Simulation summary

| compound | symmetry | system | functional | remark | result | measured |
|---|---|---|---|---|---|---|
| SiAs9 | C2/m | - | DD-r2SCANH with spin-orbit coupling | - | calculated electronic band gap 2.6 eV | - |
| (H3O)Fe2O(AsF6)4F | Pmc21 | - | r2SCAN+U+rVV10 | - | ΔEf -2.2 eV per atom | - |
| FeCoGa2 | P4/mmm | - | r²SCAN | - | volume 12 Å^3/atom | - |
| Y2HfO5 | P-1 | - | r²SCAN | - | calculated density 6.53 g/cm³; E_coh per atom 7.40 eV per atom | - |
| AgTiNbO5 | Pnma | - | r²SCAN | - | calculated density 5.08 g/cm³; energy above the convex hull of competing phases 17 meV per atom; E_coh per atom 6.06 eV per atom | - |
| MoRe4C3 | P-6m2 | - | r²SCAN | - | volume 11 Å^3/atom | - |
| Ca11La3Sm2O14 | P4/mmm | - | r2SCAN0 | - | ΔEf -3.0 eV per atom | - |
| Mg2MnWN4 | P3m1 | - | r²SCAN | - | calculated density 7.58 g/cm³; energy above the convex hull of competing phases 20 meV per atom; E_coh per atom 5.17 eV per atom; DOS at the Fermi level 0.03 per eV per atom | - |
| TiMo2N4 | Pnnm | - | BEEF-vdW | - | magnetic moment per atom 0.0 Bohr magnetons per atom | - |
| trivanadium heptoxide | P21/m | - | r2SCAN+U+rVV10 | - | calculated density 3.22 g/cm³; energy above the convex hull of competing phases 49 meV per atom; DOS at the Fermi level 0.12 per eV per atom | V3O7 (C2/c): density 3.61 g/cm³ |
| Y2Mg3As2P2 | Pm | - | r2SCAN+rVV10 | - | ΔEf -1.2 eV per atom | - |
| Ga2IrO6 | P321 | (01-11) surface | r²SCAN | may be polar | surface energy 1.1 J m⁻² | - |
| ScCr2As2 | Cmcm | - | r2SCAN+rVV10 | - | volume 17 Å^3/atom | - |
| Ti2Co3RhIn2 | P4/nmm | - | GGA-PBEsol | - | incompressibility 183 GPa | - |
| Ga4O3 | Pbca | - | r²SCAN | - | magnetic moment per atom 0.0 Bohr magnetons per atom | - |
| KYbZnTa2N5 | Cc | - | HSE | - | calculated electronic band gap 1.6 eV | - |
| MgScTiS4 | Pm | - | r²SCAN | - | volume 21 Å^3/atom | - |
| Bi2NiS4 | R-3m | - | r2SCAN+rVV10 | - | ΔEf -0.4 eV per atom | - |
| YBiCoO6 | P-1 | - | r2SCAN+U+rVV10 | - | ΔEf -1.8 eV per atom | - |
| Pt3Hg2Se2 | R-3m | - | r²SCAN | - | calculated density 13.32 g/cm³; energy above the convex hull of competing phases 70 meV per atom; E_coh per atom 3.51 eV per atom; DOS at the Fermi level 0.32 per eV per atom | - |
| Ag2MnV3S8 | P213 | - | r2SCAN+rVV10 | - | ΔEf -0.9 eV per atom | - |
| Ni2CoTe2 | R-3m | - | r²SCAN | - | ΔEf -0.1 eV per atom | - |
| sodium beryllate | C2/m | - | HSE | - | calculated smallest direct gap 4.32 eV | - |
| Zr5C3 | P21/m | - | r²SCAN | - | volume 16 Å^3/atom | - |